DFT results

With HSE06 on r2SCAN+rVV10 geometries, we obtain for a 5-layer stack of BN in Ab Ba Ab Ba Ab stacking (stacking listed bottom to top, anions in uppercase) (remark: not checked against measurements) a valence band maximum with respect to the top-side vacuum level, at 0.93 of the Γ→K distance of -6.613 eV, a layer 1 contribution to the VBM (layers counted from the bottom) of 13 %, a layer 2 contribution to the VBM (layers counted from the bottom) of 24 %, a layer 3 contribution to the VBM (layers counted from the bottom) of 26 %, a layer 4 contribution to the VBM (layers counted from the bottom) of 24 % and a layer 5 contribution to the VBM (layers counted from the bottom) of 13 %.
With rev-vdW-DF2, we obtain for a 5-layer stack of WSe2 in AbA BcB CbC AcA CaC stacking (stacking listed bottom to top, anions in uppercase) (remark: not checked against measurements) a VBM energy with the top-side vacuum level set to zero of -5.053 eV and an E_CBM w.r.t. the vacuum above the top surface of -4.015 eV.